Computed values

[PBEsol] Rh (Fm-3m), randomly placed interstitial N atoms, 12.0 per 100 lattice sites: smallest nearest-neighbour separation between nitrogen atoms = 2.71 Å, minimum interatomic distance r_min for N-Rh pairs = 1.87 Å, smallest nearest-neighbour separation between rhodium atoms = 2.53 Å
[PBEsol] amorphous Ti54Si36N10 (a-Ti54Si36N10), melt-and-quench method (remark: a learned potential made the glass): minimum N–N pair distance r_min = 2.52 Å, shortest d(N–Si) = 1.86 Å, shortest d(N–Ti) = 1.89 Å, minimum Si–Si pair distance r_min = 2.24 Å, shortest d(Si–Ti) = 2.35 Å, minimum Ti–Ti pair distance r_min = 2.50 Å
[PBEsol] amorphous ZrN (a-ZrN), melt-and-quench method (remark: a learned potential made the glass): minimum N–N pair distance r_min = 2.52 Å, shortest d(N–Zr) = 1.99 Å, minimum Zr–Zr pair distance r_min = 2.75 Å
[PBEsol] NiSi (Pnma), randomly distributed N interstitials, concentration of 6.2 per 100 host sites (remark: a cell changed shape, which a film might not allow): smallest nearest-neighbour separation between nitrogen atoms = 2.78 Å, minimum interatomic distance r_min for N-Ni pairs = 1.86 Å, minimum interatomic distance r_min for N-Si pairs = 1.71 Å, smallest nearest-neighbour separation between nickel atoms = 2.49 Å, minimum interatomic distance r_min for Ni-Si pairs = 2.17 Å, smallest nearest-neighbour separation between silicon atoms = 2.49 Å
[PBEsol] Ru (P63/mmc), randomly placed interstitial N atoms, 3.1 per 100 lattice sites: smallest nearest-neighbour separation between nitrogen atoms = 2.60 Å, minimum interatomic distance r_min for N-Ru pairs = 1.96 Å, smallest nearest-neighbour separation between ruthenium atoms = 2.49 Å
[PBEsol] W2N (I41/amd), N lattice sites left vacant at random, defect-to-lattice-site ratio 12.0:100, corresponding to 36% of the nitrogen positions: smallest nearest-neighbour separation between nitrogen atoms = 2.71 Å, minimum interatomic distance r_min for N-W pairs = 2.04 Å, smallest nearest-neighbour separation between tungsten atoms = 2.64 Å
[PBEsol] amorphous Ru80N20 (a-Ru80N20), melt-and-quench method (remark: a learned potential made the glass): minimum N–N pair distance r_min = 2.42 Å, shortest d(N–Ru) = 1.90 Å, minimum Ru–Ru pair distance r_min = 2.38 Å
[PBEsol] TiC (Fm-3m), nitrogen atoms randomly occupying carbon lattice sites, defect-to-lattice-site ratio 12.0:100, corresponding to 24% of the carbon positions: smallest nearest-neighbour separation between nitrogen atoms = 2.96 Å, minimum interatomic distance r_min for N-C pairs = 2.98 Å, minimum interatomic distance r_min for N-Ti pairs = 2.10 Å, smallest nearest-neighbour separation between carbon atoms = 2.99 Å, minimum interatomic distance r_min for C-Ti pairs = 2.09 Å, smallest nearest-neighbour separation between titanium atoms = 3.00 Å
[PBEsol] Ta2N (P-3m1), randomly placed Ta vacancies, 12.1 per 100 lattice sites, or 18% of the Ta sites: smallest nearest-neighbour separation between nitrogen atoms = 2.78 Å, minimum interatomic distance r_min for N-Ta pairs = 1.89 Å, smallest nearest-neighbour separation between tantalum atoms = 2.80 Å
[PBEsol] CoSi (P213), randomly distributed N interstitials, concentration of 6.2 per 100 host sites: smallest nearest-neighbour separation between nitrogen atoms = 2.74 Å, minimum interatomic distance r_min for N-Co pairs = 1.81 Å, minimum interatomic distance r_min for N-Si pairs = 1.70 Å, smallest nearest-neighbour separation between cobalt atoms = 2.45 Å, minimum interatomic distance r_min for Co-Si pairs = 2.13 Å, smallest nearest-neighbour separation between silicon atoms = 2.43 Å
[PBEsol] RhAl (Pm-3m), randomly distributed N interstitials, concentration of 6.1 per 100 host sites (remark: a cell changed shape, which a film might not allow; not fully relaxed): smallest nearest-neighbour separation between nitrogen atoms = 2.63 Å, minimum interatomic distance r_min for N-Al pairs = 1.79 Å, minimum interatomic distance r_min for N-Rh pairs = 2.01 Å, smallest nearest-neighbour separation between aluminum atoms = 2.68 Å, minimum interatomic distance r_min for Al-Rh pairs = 2.35 Å, smallest nearest-neighbour separation between rhodium atoms = 2.67 Å
[PBEsol] W (Im-3m), randomly placed interstitial N atoms, 3.0 per 100 lattice sites: smallest nearest-neighbour separation between nitrogen atoms = 2.76 Å, minimum interatomic distance r_min for N-W pairs = 1.85 Å, smallest nearest-neighbour separation between tungsten atoms = 2.49 Å
[PBEsol] RuAl (Pm-3m), randomly distributed N interstitials, concentration of 11.8 per 100 host sites: smallest nearest-neighbour separation between nitrogen atoms = 2.49 Å, minimum interatomic distance r_min for N-Al pairs = 1.76 Å, minimum interatomic distance r_min for N-Ru pairs = 1.82 Å, smallest nearest-neighbour separation between aluminum atoms = 2.47 Å, minimum interatomic distance r_min for Al-Ru pairs = 2.37 Å, smallest nearest-neighbour separation between ruthenium atoms = 2.75 Å
[PBEsol] amorphous W60N15O25, melt-quenched (remark: its elements have begun to separate, so it may depend on the cell's size; a learned potential made the glass): minimum N–N pair distance r_min = 2.47 Å, shortest d(N–O) = 2.41 Å, shortest d(N–W) = 1.87 Å, minimum O–O pair distance r_min = 2.26 Å, shortest d(O–W) = 1.77 Å, minimum W–W pair distance r_min = 2.49 Å
[PBEsol] Mo2N (I41/amd), Mo lattice sites left vacant at random, defect-to-lattice-site ratio 3.1:100, corresponding to 5% of the molybdenum positions (remark: the perfect host distorts too; even the perfect host changes shape in PBEsol, so it may not keep this structure): smallest nearest-neighbour separation between nitrogen atoms = 2.71 Å, minimum interatomic distance r_min for N-Mo pairs = 1.96 Å, smallest nearest-neighbour separation between molybdenum atoms = 2.59 Å
[PBEsol] amorphous Ti54B36N10, melt-quenched (remark: some light atoms bonded to each other; a learned potential made the glass): minimum N–N pair distance r_min = 2.47 Å, shortest d(N–B) = 1.43 Å, shortest d(N–Ti) = 1.91 Å, minimum B–B pair distance r_min = 1.62 Å, shortest d(B–Ti) = 2.06 Å, minimum Ti–Ti pair distance r_min = 2.38 Å